Calculations on rhombohedral CaTi(SO₄)₃ (space group R3c, no. 161) with DFT-r2SCAN yield an electron mass (in the ab plane) of 8.1 m_e and an electron mass (along c) of 6.8 m_e.
Calculations on C7H7BrOS (space group P212121) with r2SCAN+rVV10 yield an electron mass (along a) of 3.2 m_e, an electron mass (along c) of 3.4 m_e and an electron mass (along b) of 7.7 m_e.
Calculations on tetragonal lanthanum arsenate (space group I4₁/a, no. 88) with DFT-r2SCAN yield an electron mass (in the ab plane) of 1.1 m_e and an electron mass (along c) of 1.2 m_e.
With DFT-r2SCAN, we obtain for orthorhombic Al₂GeSe₄ (space group Cccm, no. 66) an electron mass (along b) of 0.24 m_e, an electron mass (along a) of 0.80 m_e and an electron mass (along c) of 1.7 m_e.
Calculations on tetragonal Ba₂Ca₂BiPO (space group I4mm, no. 107) with r2SCAN+rVV10 yield an electron mass (in the ab plane) of 0.16 m_e and an electron mass (along c) of 1.4 m_e.
Calculations on tetragonal Cu₁₀ZnFe₄Sn₅S₂₀ (space group I-42m, no. 121) with DFT-r2SCAN yield an electron mass (in the ab plane) of 0.41 m_e.
Calculations on tetragonal MnHfTiO₆ (space group P4₂nm, no. 102) with r2SCAN+U yield an electron mass (in the ab plane) of 1.8 m_e and an electron mass (along c) of 1.4 m_e.
With DFT-r2SCAN, we obtain for monoclinic Li₂Y₂US₆ (space group C2/m, no. 12) an electron mass (along a) of 7.0 m_e and an electron mass (along b) of 14 m_e.